With PBEsol, we obtain for monoclinic TaW6 intermetallic (C2/m) ((001) plane strained biaxially by -1.2%) (remark: doubtful: the k-mesh, or the interpolation on it, may be too coarse) a density of states within about 0.2 eV of the Fermi energy of 0.400 states/eV per atom.
Calculations on trigonal B2NP (P3m1) with LDA yield a volume of 8.6 A^3/atom.
Calculations on TiSi2-type TiGe2 with PBEsol yield a largest Ge–ligand distance in the first coordination shell of 2.879 Å.
With r2SCAN, we obtain for wurtzite BeTe a volume of 22.7 A^3/atom.